First-principles data

With PET-OMat-S (machine-learned potential), we obtain for Mo₄Ru₅Rh₃Co₄ intermetallic [Fmm2, no. 42] a transverse speed of sound in a polycrystal of 3.513 km/s and an elastic Debye temperature of 489.6 K.
With PET-MAD-S 1.6+D3(BJ) (machine-learned potential), we obtain for Mg4Zn2S4TeSe [Cm] a transverse speed of sound in a polycrystal of 2.523 km/s and an elastic Debye temperature of 295.1 K.
With DFT (r2SCAN), we obtain for N₂S₂Sr₅ [C2/m, no. 12] a transverse speed of sound in a polycrystal of 2.601 km/s and an elastic Debye temperature of 294.5 K.
Calculations on La2SeSO2 [Cmc21] with SevenNet-l3i5 (machine-learned potential) yield a transverse speed of sound in a polycrystal of 2.420 km/s and an elastic Debye temperature of 295.6 K.
With MEAM (force field), we obtain for MnFe₂Co₃Ni₄ intermetallic [Pmm2, no. 25] a transverse speed of sound in a polycrystal of 3.022 km/s and an elastic Debye temperature of 448.8 K.
With PET-OMAD-S (machine-learned potential), we obtain for Cu₂Ga₅InP₄S₄ [I4̄2m, no. 121] a transverse speed of sound in a polycrystal of 2.892 km/s and an elastic Debye temperature of 355.3 K.
With MACE-MPA-0 (machine-learned potential), we obtain for Ag₃Al₄Co₄CuNi₄ [Immm, no. 71] a transverse speed of sound in a polycrystal of 2.775 km/s and an elastic Debye temperature of 395.9 K.
Calculations on FrCdI₃ (francium cadmium iodide) [C2/m, no. 12] with DFT (PBEsol) yield a transverse speed of sound in a polycrystal of 0.781 km/s and an elastic Debye temperature of 72.28 K.